{"compound": "SnHgCu2Te3S", "space_group": "Cm", "method": "r²SCAN+rVV10", "volume [Å³/atom]": 27.4}
{"compound": "MgSrSbF", "space_group": "P4/nmm", "method": "r2SCAN meta-GGA", "volume [Å³/atom]": 23.5}
{"compound": "Bi2La4Te3", "space_group": "P-3m1", "method": "an optimally tuned hybrid (PBE-based)", "tuned share of exact exchange at short range [%]": 36.3, "spread of the Wannier function that it's tuned on [Å²]": 3.89}
{"compound": "Sn2Ge5Si", "space_group": "C2/m", "method": "r2SCAN meta-GGA", "density [g/cm³]": 5.06, "energy above competing phases [meV/atom]": 48, "cohesive energy [eV/atom]": 3.76}
{"compound": "NdYAl2O6", "space_group": "P21/m", "method": "r2SCAN meta-GGA", "remark": "without LO-TO splitting", "highest zone-center phonon frequency [cm-1]": 753}
{"compound": "HgCa8Ge15O40", "space_group": "Cm", "method": "r²SCANh", "formation energy [eV/atom]": -2.19}
{"compound": "Cu2Ga", "space_group": "R3m", "system": "(01-12) surface", "method": "DFT (PBEsol)", "surface energy [J/m2]": 1.37}
{"compound": "C15b Ni4MgY", "method": "r2SCAN meta-GGA", "shear modulus [GPa]": 63, "Young's modulus [GPa]": 163}